First-principles data

Within PBEsol, ZrNbN2 in P3m1, #156 is found to have an E_f of -1.60 eV/atom.

ZnGa2Se4 (zinc gallium selenide) in Ama2, #40 was studied in PBE+D3(BJ), where its E_f equals -0.60 eV/atom.

ScPO4 (scandium phosphate) in I-4, #82 was studied in PBE (remark: doubtful), where its directionally averaged hole effective mass (harmonic mean) equals 2.071 mₑ.

Within SevenNet-l3i5 (machine-learned potential), Li2LuInO4 in I-4m2, #119 (in the Li2ScInO4 lattice) is found to have a min. optical phonon freq. at Γ (imag. as negative) of 79.32 cm-1.

Experiment gives SrZrO3 (Pm-3m) a = 4.154 Å (cubic perovskite, high-temperature phase, stable above 1360 K) and a density of 5.48 g/cm³ (cubic perovskite, pycnometry). cubic strontium zirconate was studied in PBEsol, where its a-axis lattice constant equals 4.134 Å, its ρ equals 5.333 g/cm3, its mean NN distance equals 2.238 Å and its smallest separation between any zirconium atom and another atom equals 2.067 Å.

Within LDA, Nb2CoInS2 in Pm, #6 is found to have a mean density of states in a window of roughly ±0.2 eV centred on EF of 0.534 states/eV per atom.

Within PBE, Cd4SSeTe2 in Pmm2 is found to have a ρ of 6.655 g/cm3, a mean NN distance of 2.833 Å, an a-axis lattice constant of 4.084 Å, a lattice parameter b of 5.915 Å, a lattice parameter c of 8.428 Å and an average nearest-neighbor distance at the 6-coordinate Cd site of 2.946 Å.

CdSnO2 in P21/m, #11 (pressure: 8 GPa) was studied in mBJ, where its computed lowest direct band-gap energy E_dir equals 1.192 eV.

Within PBEsol, Ga2PAs in Pmn21, #31 is found to have a V/N of 21.3 Å^3/atom.

Ba4Ni6SO16 in Fmm2, #42 was studied in r2SCAN, where its computed lowest unoccupied minus highest occupied band energy on the Brillouin-zone sampling grid (can exceed the band gap, 0 if smaller than 0.1 eV) equals 0.91 eV.

Within RPBE, a free-standing 2D crystal of GeSb2Se4 (uniaxial strain of -1% in the sheet plane, transverse to the shortest primitive vector) (remark: doubtful) is found to have an EA of 4.54 eV.

EuSrAsI in R3m, #160 (shear strain of +2.25% between the [1-100] and [0001] directions) was studied in HSEsol, where its maximum spin magnetic moment on a single atom equals 6.731 Bohr magnetons.